Computed values

Crystal	Space group	System	Method	Remark	Result	experimental value
ordered In₀.₅Al₀.₅P	P4̄m2	(110) in-plane biaxial strain of +0.5%	BEEF-vdW	-	energy difference ΔE with respect to the unstrained lattice 0.378 meV atom⁻¹; average in-plane stress (σxx + σyy)/2 (tensile > 0) 0.519 GPa	-
Ru₂PtPd	P4/mmm	-	HSE06	-	lowest zone-center optical phonon frequency (negative if imaginary) 122.1 cm⁻¹	-
W₂Nb	Cmcm	-	optB88-vdW	-	N(E) within ~0.2 eV of EF 0.426 states/eV per atom	-
PtS	P42/mmc	+1.5% shear strain between [110] and [001]	r²SCAN	-	nearest-neighbor distance averaged over all atoms 2.320 Å; smallest first-neighbour distance of platinum 2.320 Å; longest Pt bond length in the first coordination shell 2.323 Å	-
Nb₉Fe₂Ru	C2/m	+2% (001) biaxial strain, out-of-plane dimension fixed	r2SCAN+SOC	-	N(E) within ~0.4 eV of EF 0.722 states/eV per atom; energy difference ΔE with respect to the unstrained lattice 17.65 meV atom⁻¹; average in-plane stress (σxx + σyy)/2 (tensile > 0) 8.270 GPa	-
Ti2MoAlN2	Imm2	-	PBEsol	-	cell volume per atom 11.8 Å³ per atom	-
CaBiS₂Br	C2/m	-	r²SCAN	-	low-frequency dielectric constant 19.8	-
NbMo₂W	P4/mmm	-	LDA	-	N(E) within ~0.4 eV of EF 0.496 states/eV per atom; energy of mixing ΔE_mix (reference states: NbW₃ and NbMo₃, both in space group P4/mmm) -21.05 meV atom⁻¹	-
AgCuPS₄	I4̄	-	PET-OMAD-S (machine-learned potential)	-	elastic constant C44 16.51 GPa; Hill-averaged Poisson ratio 0.399; longitudinal acoustic velocity (polycrystalline average) 3.859 km/s; S-wave velocity of the polycrystalline material 1.581 km/s; Debye characteristic temperature from elastic data 194.0 K	-
Lu₃InS₆	R3	-	WC	-	ΔEf -1.66 eV per atom	-
PtCuPS₂	Cmc2₁	-	HISS+SOC	-	theoretical VBM–CBM gap 1.10 eV	-
Y₃Tl₃S₃TeSe₂	Cm	-	PBEsol	doubtful	electron effective mass m* 1.28 mₑ	-
CuCdAlS₃	Cm	(001) in-plane biaxial strain of +1%	PBEsol	without LO-TO splitting	highest Γ-point phonon frequency 459 cm⁻¹	-
LiSn	P2/m	-	HISS	-	theoretical VBM–CBM gap 0.00 eV	band gap 0 eV (metallic, no gap)
CuPS₃	P4₂/mnm	-	r²SCAN	-	lowest zone-center optical phonon frequency (negative if imaginary) 42.62 cm⁻¹; relative permittivity εr (electronic contribution, averaged over directions) 6.504; directionally averaged long-wavelength refractive index 2.550	-
VWCN	Pm	on the lattice of TaWCN	PBEsol	doubtful	electron-phonon resistivity at 300 K 28.7 μΩ cm	-
ordered Si₀.₅Ge₀.₂₅Sn₀.₂₅	Fmm2	uniaxial strain ε = +1.5% along [001]	PBE0	-	cell volume per atom 25.5 Å³ per atom	-
LaMnAs	P4/nmm	-	PBEsol+DMFT	-	largest long-lived d-shell local moment in the paramagnetic state 2.815 μB; max. d-shell μ_inst 3.183 μB	-
Ta2PtPd	Cmmm	+1.5% biaxial strain in the (001) plane, other dimensions held	HSE06	-	N(E) within ~0.2 eV of EF 0.495 states/eV per atom; mean carrier speed at the Fermi energy 6.457 10⁵ m/s; average in-plane stress (σxx + σyy)/2 (tensile > 0) 8.465 GPa	-
CdHgZn2TeSe3	Cm	-	PBEsol	-	ΔEf -0.45 eV per atom	-
CH₅NO₂	Pc	-	r2SCAN+D3(BJ)	without LO-TO splitting	highest Γ-point phonon frequency 3244 cm⁻¹	-
Sn5GeSi2C2	Cm	-	PBEsol	-	ΔEf 0.50 eV per atom	-
fluorite-type PtGa2	Fm-3m	+2% uniaxial strain along [001]	HSE06	-	theoretical VBM–CBM gap 0.00 eV	unstrained PtGa2 (CaF2 type, Fm-3m): band gap 0 eV (a metal, no gap)
CsMgAs	P4/nmm	-	optB88-vdW	-	electron effective mass m* 0.40 mₑ	-
CrHfWN₃	P3m1	at the lattice parameters of CrTiWN₃	PBEsol	-	N(E) within ~0.2 eV of EF 0.411 states/eV per atom	-
CaHfGeO₅	C2/c	-	SevenNet-0 (machine-learned potential)	-	cell volume per atom 13.6 Å³ per atom	-
ordered In₀.₂₅Al₀.₇₅P₀.₅As₀.₅	Amm2	uniaxial strain ε = +2.4% along [100]	r²SCAN	-	a-axis length 4.104 Å; lattice parameter b 8.042 Å; c 11.22 Å; mass per unit volume 3.656 g/cc; nearest-neighbor distance averaged over all atoms 2.434 Å; smallest first-neighbour distance of phosphorus 2.397 Å	-
TePI	P3m1	-	TASK	doubtful	electron effective mass m* 0.28 mₑ	-
WPd₂	Immm	(001) in-plane biaxial strain of +3%	r2SCAN-L	-	theoretical VBM–CBM gap 0.00 eV	-
LuAt₃	Cmcm	-	PET-MAD-S 1.6+D3(BJ) (machine-learned potential)	-	cell volume per atom 40.1 Å³ per atom	-
Zr₄PbGe	Imma	-	PET-OMat-S (machine-learned potential)	-	ΔEf -0.39 eV per atom	-
ordered Na₁.₅Li₀.₅ZnGeSe₄	P1	-	r²SCAN	doubtful	hole effective mass (harmonic mean over directions) 0.702 mₑ	-